{"formula": "monoclinic AuNaSe2", "sg": "#14", "case": "(010)-oriented surface, film 12.5 angstroms in thickness", "xc": "vdW-DF-cx", "remark": "doubtful: it includes the strain energy of another functional's geometry", "surface energy [J/m2]": 0.83}
{"formula": "orthorhombic zinc metagermanate (ZnGeO3)", "sg": "#62", "case": "Te_{Zn}, 1 of 8 replaced", "xc": "r2SCAN+rVV10", "substitution energy [eV]": 5.89}
{"formula": "cubic CuRhV6", "sg": "#200", "case": "Pt_{Rh}, 1 of 4 replaced", "xc": "r2SCAN+rVV10", "substitution energy [eV]": -0.52}
{"formula": "orthorhombic Al7GeTi8", "sg": "#74", "case": "dopants far apart", "xc": "LDA", "density of states within about 0.4 eV of the Fermi level [states/eV per atom]": 0.833}
{"formula": "orthorhombic BaO4Pb2Sr", "sg": "#65", "xc": "HSE", "remark": "doubtful: the cell and its end members may not have kept one structure", "energy of mixing from Ba3SrO4 and Pb3SrO4 in the Cmmm structure [meV/atom]": -31.95}
{"formula": "monoclinic Ag3Fr4NaS4", "sg": "#12", "xc": "PET-MAD-S 1.6+D3(BJ) (machine-learned potential)", "transverse speed of sound in a polycrystal [km/s]": 0.994, "elastic Debye temperature [K]": 101.7}
{"formula": "rhombohedral CuHf2InO6", "sg": "#146", "case": "V_{Cu}⁰, 70-atom supercell, elemental reference states", "xc": "r2SCAN+D3(BJ)", "formation energy [eV]": -0.45}
{"formula": "rhombohedral Co4Si3Zn", "sg": "#146", "case": "V_{Si}⁰, 32-atom supercell, elemental reference states", "xc": "r²SCAN", "remark": "doubtful", "formation energy [eV]": 3.17}
{"formula": "orthorhombic Ag2S2Sr", "sg": "#70", "case": "La_{Sr}, 1 of 6 replaced", "xc": "OFR2", "remark": "doubtful: it includes the strain energy of another functional's geometry", "substitution energy [eV]": 0.29}
{"formula": "RaThN2", "sg": "P63/mmc", "case": "neutral N vacancy, 32-atom cell", "xc": "r2SCAN+D3(BJ)-ATM", "remark": "doubtful", "net spin moment of the cell [μB]": 0.223, "largest spin moment on one atom [μB]": 0.027}
{"formula": "Au3CuIn", "case": "(100) film, about 8 Å thick (on the ordered crystal's own axes)", "xc": "LDA", "density of states within about 0.2 eV of the Fermi level [states/eV per atom]": 0.344}
{"formula": "LaPd4Zn7Ga", "sg": "Cm", "case": "far pair", "xc": "HSEsol", "remark": "doubtful: the cells may differ in a second way, such as a distortion that only some of them made, so their differences needn't come from the stated change", "density of states within about 0.4 eV of the Fermi level [states/eV per atom]": 0.380}
{"formula": "trigonal Mo4Nb2W3", "sg": "#164", "case": "(0001)-oriented surface, film 16.6 angstroms in thickness", "xc": "r2SCAN+SOC", "work function [eV]": 4.10}
{"formula": "monoclinic Ag3Ca2In2", "sg": "#12", "case": "(001)-oriented surface, film 19.6 angstroms in thickness", "xc": "SCAN+rVV10", "remark": "doubtful: it includes the strain energy of another functional's geometry", "surface energy [J/m2]": 1.04}
{"formula": "calcite-type titanium borate", "sg": "#167", "case": "V_{O}⁰, 40-atom supercell, elemental reference states", "xc": "r²SCAN", "remark": "doubtful: the cells may be in different spin or electronic states, so their differences needn't come from the stated change", "formation energy [eV]": 5.81}
{"formula": "cubic Ba6O8Ti", "sg": "#225", "xc": "HSE", "remark": "doubtful: two programs disagree under PBEsol", "electron effective mass [m_e]": 0.65}
{"formula": "Cr3Si-type triniobium aluminide", "case": "Zn_{Nb}, 1 of 24 replaced", "xc": "GGA-PBEsol", "density of states within about 0.4 eV of the Fermi level [states/eV per atom]": 1.049}
{"formula": "rhombohedral BaIn2Ir", "sg": "#160", "case": "(11-20)-oriented surface, film 7.0 angstroms in thickness", "xc": "HSE", "work function [eV]": 2.63}
{"formula": "trigonal Al2Ge2Yb", "sg": "#164", "case": "(0001)-oriented surface, film 13.5 angstroms in thickness", "xc": "r2SCAN+SOC", "surface energy [J/m2]": 0.90}
{"formula": "cubic Mg7Sc", "sg": "#225", "case": "Hf_{Sc}, 1 of 8 replaced", "xc": "HSE", "substitution energy [eV]": 0.71}
{"formula": "hexagonal Ni2TeY2", "sg": "#187", "case": "(11-20)-oriented surface, film 4.0 angstroms in thickness", "xc": "GGA-PBEsol", "density of states within about 0.2 eV of the Fermi level [states/eV per atom]": 0.714}
{"formula": "triclinic AsHf4Ni2P", "sg": "#2", "xc": "HSE", "density of states within about 0.4 eV of the Fermi level [states/eV per atom]": 0.421, "energy of mixing from Hf2NiP and Hf2NiAs in the P21/m structure [meV/atom]": 2.847}
{"formula": "triclinic Ag3Co3NiRu", "sg": "#1", "xc": "PET-OMat-S (machine-learned potential)", "shear modulus (Hill average) [GPa]": 49.25, "Young's modulus (Hill average) [GPa]": 132.2, "highest zone-centre vibration of the computed cell [cm⁻¹]": 268.0, "energy of mixing from RuCo4Ag3 and RuNi4Ag3 in the Cm structure [meV/atom]": -1.024, "Poisson's ratio (Hill average)": 0.342, "longitudinal speed of sound in a polycrystal [km/s]": 4.557}
{"formula": "monoclinic Al2Sc3Zn4", "sg": "#12", "case": "(010)-oriented surface, film 8.6 angstroms in thickness", "xc": "r²SCAN", "density of states within about 0.2 eV of the Fermi level [states/eV per atom]": 0.825}